Ta2Mn21C6 (Fmm2) was studied in r2SCAN meta-GGA, where its zz component of the Ta electric-field-gradient tensor in its principal axis system equals -1.96 ×10²¹ V/m², its quadrupole asymmetry parameter for tantalum equals 0.02, its magnitude of the Ta quadrupole coupling constant equals 150 MHz and its maximum tantalum nuclear quadrupole resonance (NQR) frequency equals 32.1 MHz.

La6P5Te (C2/m) was studied in r²SCAN+rVV10, where its occupied Te 5s band centre relative to EF equals -11.68 eV, its number of electrons in occupied 5p states per Te atom equals 4.3 and its occupied Te 5p band centre relative to EF equals -3.45 eV.